Calculated properties

## cubic Cl6Cs2MnSn (Fm-3m, No. 225)
r2SCAN meta-GGA results
ΔEf: -1.79 eV per atom

## orthorhombic CaCdZn (Pnma, No. 62)
r2SCAN meta-GGA results
ΔEf: -0.33 eV per atom

## Li2MnTeO6 (R3)
DFT (PBE) results
ΔEf: -1.51 eV per atom

## monoclinic KNaO7S2 (C2, No. 5)
HSE06 hybrid DFT results
ΔEf: -1.69 eV per atom